formula; symmetry; case; functional; result
FeCoAl2; Fm-3m; at 10 GPa; DFT-r2SCAN; "a 5.576 Å; calculated density 6.466 g/cm3; mean NN distance 2.414 Å; shortest bond length from Fe to its first coordination sphere 2.414 Å; distance from iron to the furthest atom in its first coordination sphere 2.414 Å; relative volume variation -4.479 %"
Si3C; C2/m; -1.5% equibiaxial strain in (001); DFT-PBEsol; "a 12.55 Å; cell length b 3.282 Å; lattice parameter c 6.163 Å; calculated density 2.775 g/cm3; mean NN distance 1.949 Å; shortest bond length from Si to its first coordination sphere 1.957 Å"